formula & case & functional & remark & result \\
\hline
one C atom on free-standing graphene with a Stone-Wales defect & at its lowest-energy site & r2SCAN+rVV10 & bonds of the sheet break open; new bonds form within the sheet & distance from the sheet's mid-plane 0.09 Å; Bader charge of C -0.02 e; magnetic moment in the PAW sphere of C 0.01 μB; shortest distance from the guest C to the sheet's C 1.40 Å; largest displacement of an atom of the sheet 1.87 Å; net spin moment 0.00 μB \\
single Sr atom on freestanding 1H-MoSe$_2$ monolayer with two adjacent Se column vacancies (four Se atoms missing) & transition state for permeation through the layer & r2SCAN+rVV10 & - & distance from the sheet's mid-plane 0.61 Å; Bader charge of Sr 1.41 e; Hirshfeld moment of Sr 0.11 μB; net spin moment 2 μB; shortest Sr-Mo distance 2.97 Å; shortest Sr-Se distance 3.07 Å \\